Calculated properties

Formula & Symmetry & Case & Method & Remark & Carbon-13 contact hyperfine coupling [MHz] & Dipolar part of the ¹³C hyperfine interaction, (A∥ − A$_{iso}$)/2 [MHz] & Site spin magnetisation (Voronoi-cell integration) [electrons] \\
\hline
cubic diamond (C) & - & O$_{C}$-V$_{C}$ pair, charge -1, spin 3/2, about Cs symmetry, nucleus: C with 4 C at 1.54 to 1.55 Å, 6.1 Å from the atom with the most spin, mean of 2 alike & PBEsol on HSE06 geometries & the ground state is unsure & 10.0 & 1.33 & 0.031 \\
4H-SiC & P63mc & B on C's site next to interstitial H, 4H polytype, charge -1, spin 1/2, on the quasi-cubic site of C, about Cs symmetry, nucleus: C with 4 Si at 1.87 to 1.89 Å, 3.44 Å from the atom with the most spin & DD-PBE0 on HSE06 geometries & this charge is never the stable one & 32.2 & 2.15 & 0.024 \\